[scalar-relativistic r²SCAN] selenium–bismuth neutral-atom pair in isolation, lowest electronic state found, positive if the Bi end is positive: dipole moment (0.35 Å apart) = -3.34 D, dipole moment (0.4 Å apart) = -2.02 D, dipole moment (0.45 Å apart) = 2.09 D, dipole moment (0.5 Å apart) = 3.76 D, dipole moment (0.6 Å apart) = 1.23 D, dipole moment (0.7 Å apart) = -1.47 D
[RPBE on rescaled rev-vdW-DF2 geometries] As in place of one Rh atom 4.0 Å below the Rh(110) surface (remark: the same calculation in rev-vdW-DF2 missed its lab check on pure metals): substitution energy (As taken from gaseous AsH3 minus 3/2 H2, Rh returned to solid Rh) = -0.54 eV, segregation energy (from the like site 5.2 Å deep, negative if this site is favored) = -0.03 eV
[transition-state theory on HSE06-D3(BJ)//r²SCAN+rVV10] amorphous Al2O3 with 7.2 OH per 100 Å² of surface, reaction MoCl5 → MoCl4* + Cl* at a full inhibitor layer of iodoethane (bound by EtI + H* → C2H5* + HI; 4.5 per nm²), less one molecule per cell,, 1.11 nm² cell, gas at 10 Pa (remark: not checked against measurements; a higher saddle may lie on the way; a product has no bond to the surface, and might desorb; a surface atom is drawn up, over an unknown barrier; an unconfirmed saddle; one patch of a glass that a learned potential made; other bonds change too; the slab has a lower form; with estimated vibrations): log10 of the reverse rate constant in s⁻¹ (400 °C) = 0.0
[r²SCAN+rVV10] Si-substituted anatase TiO2 (1 Si on Ti sites per 8 formula units), (001) film at 0% biaxial strain, space group P-42m (remark: not checked against measurements): strain energy relative to the stress-free cell = 0.0 meV per formula unit, mean in-plane stress (positive if tensile) = 0.0 GPa
[DFT (r2SCAN)] interstitial oxygen in amorphous indium gallium zinc oxide (In:Ga:Zn = 4:1:1), at a site where it rests at charge 0 as a peroxide ion, with O bonded to Zn at 2.01 Å, In at 2.21 Å, In at 2.65 Å, and O bonded to In at 2.20 Å, In at 2.26 Å, Fermi level at the conduction band minimum, against ½O2 (remark: a learned potential made the glass; not checked against measurements, and a related check on crystals missed; one site in one model; includes a lasting rearrangement of the glass): formation energy (charge 0) = 0.10 eV
[DFT (r2SCAN)] elemental silicon-I, diffusion of interstitial nitrogen, path: the lowest for long-range travel, charge -1 (remark: a rival form or path lies close; this method missed its lab check): migration barrier at a hydrostatic volume change of -1.5% = 0.369 eV, migration barrier at a hydrostatic volume change of +1.5% = 0.519 eV, migration barrier at +2% biaxial strain in the (001) plane in the most favourable orientation = 0.329 eV, migration barrier at -1% strain under uniaxial stress along [110] in the most favourable orientation = 0.298 eV, migration barrier at +1% strain under uniaxial stress along [110] in the most favourable orientation = 0.477 eV
[scalar-relativistic PBE0] tellurium–xenon neutral-atom pair in isolation, lowest electronic state found, head-on collision, by centre-of-mass energy (remark: not checked against measurements): distance of closest approach (at 1000 eV) = 0.750 Å, distance of closest approach (at 3000 eV) = 0.537 Å
[transition-state theory on r²SCAN+rVV10] bare Cu(111) slab, reaction RuCpEt(CO)2 → C9H9O2Ru* + H* (by C-H scission; RuCpEt(CO)2 = dicarbonyl(cyclopentadienyl)(ethyl)ruthenium), 0.88 nm² cell, gas at 10 Pa (remark: this method missed its lab check on sticking probabilities; a lower path may exist; with estimated vibrations): log10 of the prefactor of the reaction from the adsorbed state in s⁻¹ (250 °C) = 11.6, log10 of the rate constant of the reaction from the adsorbed state in s⁻¹ (250 °C) = 0.9
[optB88-vdW//rev-vdW-DF2] the reaction Ru(PhEt)(chd)* → Ru(cyclo[CH2CHCHCHCHCH])(PhEt)* + H* on Ru(0001), PhEt: ethylbenzene, chd: 1,3-cyclohexadiene (remark: the same calculation in rev-vdW-DF2 missed its lab check): activation barrier from the adsorbed reactant = 1.04 eV, energy of the transition state relative to the gas-phase reactant = -0.81 eV
[r²SCAN molecular dynamics] bare (111) face of Pt, one impact of a neutral 6.8 eV Xe atom, incident at 30° from the normal, on a line that passes 0.68 Å from Pt at the top and 1.95 Å from Pt at the top, slab at 0 K, depths below the host's highest atom, negative above it (remark: one trajectory, not a mean): gain in potential energy (at 354.2 fs) = 1.34 eV
[r²SCAN+rVV10] fluorinated ZnO(10-10) in the wurtzite structure, 11.9×10¹⁴ F/cm², reaction Zn(tfac)* + F* → Zn vacancy + ZnF(tfac)(g) (tfac = trifluoroacetylacetonate) at a top Zn atom (originally bonded to 4 F and 1 O), 1.34 nm² cell (remark: not checked against measurements; the surface is metastable, as it has a lower form): desorption energy of the etch product = 2.78 eV
[unimolecular rate theory on r²SCAN-D4//PBE0-D3(BJ)] gaseous Ru(CH3)Cp(CO)2, 10 Pa in 100 Pa of N2 (remark: the same calculation in ωB97M-V missed its lab check on main-group rates): log10 of an upper bound on the total one-step unimolecular decomposition rate in s⁻¹ (100 °C) = -11.5, log10 of an upper bound on the total one-step unimolecular decomposition rate in s⁻¹ (200 °C) = -5.2, log10 of an upper bound on the total one-step unimolecular decomposition rate in s⁻¹ (300 °C) = -1.0, log10 of an upper bound on the total one-step unimolecular decomposition rate in s⁻¹ (400 °C) = 1.9, temperature at which an upper bound on the total one-step unimolecular decomposition rate reaches 0.01 s⁻¹ = 275 °C
[HSE06 on r²SCAN geometries] non-crystalline In–Ga–Zn oxide with [In]:[Ga]:[Zn] = 5:1:3, O atom (bonded to 1 Ga and 2 Zn; 3.67 Å from the defect) at an O vacancy (charge 0; the missing O was bonded to 2 In and 2 Zn; nearest metals Zn at 1.7 Å, Zn at 1.8 Å, In at 2.4 Å, In at 2.7 Å and Zn at 2.7 Å) (remark: such values missed their lab check; a learned potential made the glass): quadrupole coupling C_Q of ¹⁷O = 4.52 MHz
[r²SCAN+rVV10] short-circuited Ru(0001)/ZrO2(001)/Ru(0001) capacitor with a polar Pca2_1 film, 8 cation planes thick, hcp Ru strained to fit the film, abrupt single-domain model, polarization counted from cubic fluorite, planes counted from the interface that the polarization points away from (remark: not checked against measurements; the electrode is strained by up to 5.5%): density of states at the Fermi level in cation plane 7 = 0.0063 per eV per cation, density of states at the Fermi level in cation plane 8 = 0.13 per eV per cation
[LAK on r²SCAN geometries] amorphous InGaZnO4, O atom (bonded to 2 Ga and 2 Zn; 3.32 Å from the defect) at interstitial H (charge -1; as H on metal; nearest metals Ga at 1.6 Å, In at 2.5 Å, In at 2.8 Å, In at 3.1 Å and Ga at 3.2 Å) (remark: such values missed their lab check; a learned potential made the glass; usually not the lowest form at this charge): quadrupole coupling C_Q of ¹⁷O = -3.33 MHz
[hybrid DFT (HSE06)] an O vacancy with added 2 H near the interface of amorphous HfO2 on amorphous InGa3Zn2O8, 6.3 Å into the amorphous InGa3Zn2O8 from interface 1 (remark: one site in one model; a nearby site is lower; a lower state of another sort isn't counted; a lower structure may be missing; the passivant doesn't stay bonded at the defect; the defect moves or rebonds away from this site; includes a wider rearrangement of the stack; not checked against measurements): passivation reaction energy (negative if exothermic) exchanging atoms with H2 molecules (Fermi level at mid-gap of amorphous InGa3Zn2O8) = -3.88 eV
[DFT (r2SCAN)] a-SiOₓ with x = 1.5 and one extra Mo atom, charge 0, mean over cells' lowest sites (remark: the glass is a bond-switching model): net spin moment = 0 μB
[HSE06 on r²SCAN+rVV10 geometries] polar orthorhombic (Pca21) Hf0.5Zr0.5O2 with Fe on 6.25% of the cation sites and compensating vacancies on 1.56% of the O sites, stress-free, one quasi-random Hf15Zr15Fe2O63 cell, lowest unconstrained path found for polarization reversal in 32 formula units (remark: not checked against measurements): switching barrier = 36.0 meV per formula unit
[r²SCAN-D4//ωB97X-D3(BJ)] dissociative electron capture by gaseous SO(OH) to give S(OH) + O⁻ (remark: not checked against measurements): thermochemical threshold energy at 0 K = 3.66 eV
[DFT (r2SCAN)] Ag at the coincidence interface of Cu(111) with bcc Ta(110), one solute atom per 0.78 nm², matched at 14:10 surface cells, rotated by 10.2°, Ta strained by 3.1% and -2.7% (remark: this method missed its lab check; an idealized interface, with no sites tried inside the Ta; the conductor would break within itself first): Rice-Wang change in the work of separation per solute atom (negative if embrittling) (solute on the Cu fracture surface) = -0.41 eV, change in the work of separation per area (solute on the Cu fracture surface) = -0.08 J/m²
[transition-state theory on HSE06-D3(BJ)//r²SCAN+rVV10] amorphous SiO2 with 4.1 OH per 100 Å² of surface, reaction O-[C3H9Si]* + HfCp(NMe2)3 → O-Hf(C5H5)(NMe2)2* + [C3H9Si]NMe2 (HfCp(NMe2)3 = (cyclopentadienyl)tris(dimethylamido)hafnium) at a full inhibitor layer of (dimethylamino)trimethylsilane (bound by SiMe3(NMe2) + H* → SiC3H9* + C2H7N; 2.8 per nm²), 1.45 nm² cell, gas at 10 Pa (remark: not checked against measurements; an unconfirmed saddle; one patch of a glass that a learned potential made; the slab has a lower form; with estimated vibrations): log10 of the rate constant of the reaction from the adsorbed state in s⁻¹ (250 °C) = -17.7
[PBEsol with a finer k-mesh on r²SCAN+rVV10 geometries] FE ZrO2(111) (Pca2_1) between (111)-oriented platinum plates with no voltage across them, 6 cation planes thick, fcc Pt strained to fit the film, abrupt single-domain model, polarization counted from cubic fluorite (remark: the same calculation in r2SCAN+rVV10 missed its lab check; includes any change in the interface's bonding): change in the electron barrier on polarization switching (pointing away from the electrode minus toward it) = 0.07 eV
[DFT-PBEsol] an uncharged 180° domain wall in an NbOI2-type monolayer of NbOBr2, at +4% strain along the metal-oxygen chain axis with the other axis held, started within a pair of chains, two walls per 2 cells (remark: not checked against measurements; the wall may be at a saddle, and functionals differ widely): wall energy (negative if stripes are preferred) = 2.55 meV/Å, peak polar displacement between the walls as a share of the uniform layer's = 0.99
[r²SCAN+rVV10] unpassivated Ir(111) surface, reaction InMe3 → InMe2* + Me* (dissociative adsorption), 1.02 nm² cell (remark: this method missed its lab check on barriers; no saddle was found): activation barrier (from the start of the path) = 0.00 eV